DFT results

1. pristine Ru(0001), reaction Ru(cymene)(chd) → C16H21Ru* + H* (by C-H scission; Ru(cymene)(chd) = (1,3-cyclohexadiene)(p-cymene)ruthenium) at a full inhibitor layer of (dimethylamino)trimethylsilane (bound by SiMe3(NMe2) → SiC5H14N* + ½ H2; 1.9 per nm²), 1.57 nm² cell, gas at 10 Pa: transition-state theory on r2SCAN+rVV10 (remark: not checked against measurements; the inhibitors move aside, over an unknown barrier; with estimated vibrations) Arrhenius activation energy of the reaction from the adsorbed state at 250 °C 1.00 eV, log10 of the pre-exponential factor for the reaction from the adsorbed state in s⁻¹ at 250 °C 12.3, log10 of the surface reaction rate constant relative to the adsorbed state, k in s⁻¹, T = 250 °C 2.6, log10 of the reverse rate constant in s⁻¹ at 250 °C 11.8, decadic logarithm of the reaction probability per incident molecule at 250 °C -11.8
2. β-Si3N4(0001) with 6.0 OH and 6.0 NH per nm², reaction C3H9Si* + H2O → C3H10OSi + H* at a full inhibitor layer of (dimethylamino)trimethylsilane (bound by SiMe3(NMe2) + H* → SiC3H9* + C2H7N; 2.0 per nm²), 1.50 nm² cell, gas at 10 Pa: transition-state theory on rev-vdW-DF2//r2SCAN+rVV10 (remark: r2SCAN+rVV10 missed its lab check on layers' densities and losses; the slab has a lower form) Arrhenius activation energy of the reaction from the adsorbed state at 250 °C 1.36 eV, log10 of the surface reaction rate constant relative to the adsorbed state, k in s⁻¹, T = 250 °C -1.4, log10 of the reverse rate constant in s⁻¹ at 250 °C -1.2, Arrhenius activation energy for product desorption into the gas phase at 250 °C 0.70 eV, log10(k_des/s⁻¹) of the gaseous product at 250 °C 10.6, decadic logarithm of the reaction probability per incident molecule at 250 °C -15.2
3. amorphous HfO2 with 6.7×10¹⁴ OH/cm², reaction O-H* + MoCl5 → O-MoCl4* + HCl at a full inhibitor layer of (dimethylamino)trimethylsilane (bound by SiMe3(NMe2) + H* → SiC3H9* + C2H7N; 2.5 per nm²), 1.19 nm² cell, gas at 10 Pa: transition-state theory on HSE06-D3(BJ)//r2SCAN+rVV10 (remark: not checked against measurements; from a constrained structure, not a true saddle; one patch of a glass that a learned potential made; with estimated vibrations) Arrhenius activation energy of the reaction from the adsorbed state at 400 °C 0.41 eV, log10 of the surface reaction rate constant relative to the adsorbed state, k in s⁻¹, T = 400 °C 7.7, decadic logarithm of the reaction probability per incident molecule at 400 °C -2.9
4. pristine Cu(111), reaction SiH3(NiPr2) → SiH2(NiPr2)* + H* (SiH3(NiPr2) = (diisopropylamino)silane) at a full inhibitor layer of butanethiol (bound by BuSH → C4H9S* + ½ H2; 6.1 per nm²), 1.48 nm² cell, gas at 10 Pa: transition-state theory on optB88-vdW//r2SCAN+rVV10 (remark: not checked against measurements; a surface atom is drawn up, over an unknown barrier; from a constrained structure, not a true saddle; with estimated vibrations) Arrhenius activation energy of the reaction from the adsorbed state at 250 °C 3.17 eV, log10 of the surface reaction rate constant relative to the adsorbed state, k in s⁻¹, T = 250 °C -18.1, decadic logarithm of the reaction probability per incident molecule at 250 °C -31.6
5. pristine Mo(110), reaction HfCl4 → HfCl3* + Cl* at a full inhibitor layer of butanal (bound by butanal → C4H7O* + ½ H2; 5.9 per nm²), 1.54 nm² cell, gas at 10 Pa: transition-state theory on optB88-vdW//r2SCAN+rVV10 (remark: not checked against measurements; from a constrained structure, not a true saddle; includes a rearrangement of the surface; the top may be a constrained point on the way into the layer; with estimated vibrations) Arrhenius activation energy of the reaction from the adsorbed state at 250 °C 1.02 eV, log10 of the surface reaction rate constant relative to the adsorbed state, k in s⁻¹, T = 250 °C 3.0, log10 of the one-way (forward) rate per site in s⁻¹ at 250 °C, with no reverse reaction -4.7
6. amorphous SiO2 with 4.1×10¹⁴ OH/cm², reaction O-H* + Hf(NO3)4 → O-Hf(NO3)3* + HNO3 at a full inhibitor layer of acetic acid (bound by AcOH + OH* → C2H3O2* + H2O; 3.4 per nm²), 1.45 nm² cell, gas at 10 Pa: transition-state theory on r2SCAN+rVV10 (remark: not checked against measurements; one patch of a glass that a learned potential made; the slab has a lower form; with estimated vibrations) Arrhenius activation energy of the reaction from the adsorbed state at 250 °C 1.63 eV, log10 of the pre-exponential factor for the reaction from the adsorbed state in s⁻¹ at 250 °C 13.1, log10 of the surface reaction rate constant relative to the adsorbed state, k in s⁻¹, T = 250 °C -2.6, log10 of the reverse rate constant in s⁻¹ at 250 °C 12.1, decadic logarithm of the reaction probability per incident molecule at 250 °C -8.7
7. amorphous Al2O3 with 7.2×10¹⁴ OH/cm², reaction OH* + aniline → NHPh* + H2O, 1.11 nm² cell, gas at 10 Pa: transition-state theory on HSE06-D3(BJ)//r2SCAN+rVV10 (remark: r2SCAN+rVV10 missed its lab check on sticking probabilities; one patch of a glass that a learned potential made; the slab has a lower form) Arrhenius activation energy of the reaction from the adsorbed state at 250 °C 1.47 eV, log10 of the surface reaction rate constant relative to the adsorbed state, k in s⁻¹, T = 250 °C -1.6, log10 of the reverse rate constant in s⁻¹ at 250 °C 7.7, decadic logarithm of the reaction probability per incident molecule at 250 °C -6.4
8. amorphous WO3 with 4.1 OH per nm² (a model of tungsten's native oxide), reaction O-H* + HfCl4 → O-HfCl3* + HCl at a full inhibitor layer of acetic acid (bound by AcOH + OH* → C2H3O2* + H2O; 3.4 per nm²), less one molecule per cell,, 1.46 nm² cell, gas at 10 Pa: transition-state theory on optB88-vdW//r2SCAN+rVV10 (remark: not checked against measurements; a structure isn't fully relaxed; one patch of a glass that a learned potential made; with estimated vibrations) Arrhenius activation energy of the reaction from the adsorbed state at 250 °C 0.85 eV, log10 of the surface reaction rate constant relative to the adsorbed state, k in s⁻¹, T = 250 °C 5.0
9. pristine W(110), reaction [C2H5S]* + HfCl4 → Cl* + [C2H5S]HfCl3 at a full inhibitor layer of diethyl disulfide (bound by Et2S2 → 2 C2H5S*; 2.7 per nm²), 1.48 nm² cell, gas at 10 Pa: transition-state theory on optB88-vdW//r2SCAN+rVV10 (remark: not checked against measurements; from a constrained structure, not a true saddle; with estimated vibrations) Arrhenius activation energy of the reaction from the adsorbed state at 250 °C 0.77 eV, log10 of the surface reaction rate constant relative to the adsorbed state, k in s⁻¹, T = 250 °C 4.4, log10 of the reverse rate constant in s⁻¹ at 250 °C 8.3, decadic logarithm of the reaction probability per incident molecule at 250 °C -7.6
10. bare TiN(100), reaction [C4H9S]* + W(CO)6 → [C4H9S]W(CO)5* + CO at a full inhibitor layer of butanethiol (bound by BuSH → C4H9S* + ½ H2; 5.6 per nm²), 1.78 nm² cell, gas at 10 Pa: transition-state theory on r2SCAN+rVV10 (remark: not checked against measurements; from a constrained structure, not a true saddle; its electronic state is in doubt; the reference layer relaxed to a lower form; with estimated vibrations) Arrhenius activation energy of the reaction from the adsorbed state at 250 °C 4.98 eV, log10 of the pre-exponential factor for the reaction from the adsorbed state in s⁻¹ at 250 °C 10.8, log10 of the surface reaction rate constant relative to the adsorbed state, k in s⁻¹, T = 250 °C -37.2
11. amorphous Ta2O5 with 4.7×10¹⁴ OH/cm², reaction [C2H5O]* + HfCl4 → Cl* + [C2H5O]HfCl3 at a full inhibitor layer of ethanol (bound by EtOH + OH* → C2H5O* + H2O; 4.7 per nm²), 1.27 nm² cell, gas at 10 Pa: transition-state theory on r2SCAN+rVV10 (remark: not checked against measurements; from a constrained structure, not a true saddle; one patch of a glass that a learned potential made; the products lie above the transition state; the slab has a lower form; the top may be a constrained point on the way into the layer; with estimated vibrations) Arrhenius activation energy of the reaction from the adsorbed state at 250 °C 0.14 eV, log10 of the pre-exponential factor for the reaction from the adsorbed state in s⁻¹ at 250 °C 12.1, log10 of the surface reaction rate constant relative to the adsorbed state, k in s⁻¹, T = 250 °C 10.7, decadic logarithm of the reaction probability per incident molecule at 250 °C -2.7
12. amorphous TiO2 with 4.1×10¹⁴ OH/cm², reaction O-[C3H9Si]* + MoCl5 → O-MoCl4* + [C3H9Si]Cl at a full inhibitor layer of (dimethylamino)trimethylsilane (bound by SiMe3(NMe2) + H* → SiC3H9* + C2H7N; 3.4 per nm²), 1.46 nm² cell, gas at 10 Pa: transition-state theory on HSE06-D3(BJ)//r2SCAN+rVV10 (remark: not checked against measurements; a surface atom is drawn up, over an unknown barrier; an unconfirmed saddle; one patch of a glass that a learned potential made; other bonds change too; with estimated vibrations) Arrhenius activation energy of the reaction from the adsorbed state at 400 °C 0.85 eV, log10 of the surface reaction rate constant relative to the adsorbed state, k in s⁻¹, T = 400 °C 5.1, log10 of the reverse rate constant in s⁻¹ at 400 °C 7.5, decadic logarithm of the reaction probability per incident molecule at 400 °C -7.6